Computed values

formula & space group & case & functional & remark & result \\
\hline
InGaZnO4 (amorphous, low density, 4.75 g/cm³) & - & Zn atom (neighbours O at 1.82, 1.88 and 1.91 Å; nearest metal Zn at 3.08 Å; 2.15 Å from the defect) at an O vacancy (charge +1; the missing O was bonded to 1 In and 3 Zn; nearest metals In at 2.1 Å, Zn at 2.1 Å, Zn at 2.4 Å, Zn at 3.0 Å and Zn at 3.1 Å) & LAK on r2SCAN geometries & a learned potential made the glass; it may ionize in a larger cell; this form is never the stable one in HSE06 & net s spin on the atom (in its PAW sphere) 0.000 electrons; net p spin on the atom (in its PAW sphere) 0.003 electrons; net d spin on the atom (in its PAW sphere) 0.010 electrons \\
amorphous In2O3 & - & O atom (bonded to 3 In; 3.38 Å from the defect) at interstitial H (charge -1; as a hydroxyl; nearest metals In at 2.6 Å, In at 2.7 Å, In at 3.0 Å, In at 3.1 Å and In at 3.2 Å) & LAK on r2SCAN geometries & such values missed their lab check; a learned potential made the glass; it may ionize in a larger cell; metals trap two of the electrons, and in HSE06 such forms are almost never as stable as charge +1; includes a lasting rearrangement of the glass & quadrupole coupling C_Q of ¹⁷O 4.85 MHz \\
monoclinic hafnium oxide & P21/c & Ni_Hf, charge -1, spin 1/2, about C1 symmetry, nucleus: Ni with 6 O at 1.86 to 2.22 Å, part of the defect and with the most spin & r2SCAN on HSE06 geometries & not checked against measurements; the ground state is unsure & quadrupole coupling eQVzz/h of ⁶¹Ni -33.2 MHz \\
diamond-cubic Ge & Fd-3m & S on Ge's site next to a vacancy of Ge, at the measured lattice, charge -2, atom: Ge with 4 Ge at 2.50 to 3.11 Å, 2.0 Å from the defect & HSE06 ΔSCF on r2SCAN geometries & such values missed their lab check; one k-point can split like atoms by about 0.3 eV & core-level Ge 2p binding-energy shift (relative to the perfect crystal) -1.09 eV \\